First-principles data

Calculations on a Ga atom (bonded to 4 O; 3.98 Å from the defect) at interstitial H (charge +1; as a hydroxyl; nearest metals Ga at 2.5 Å, Ga at 2.5 Å, Zn at 2.6 Å, In at 2.9 Å and In at 3.2 Å) in low-density a-InGaZnO₄ (ρ = 4.75 g/cm³) with HSE06 on r2SCAN geometries (remark: such values missed their lab check; a learned potential made the glass; the structure isn't a minimum in HSE06) yield a C_Q (e²qQ/h) of ⁷¹Ga of 8.3 MHz.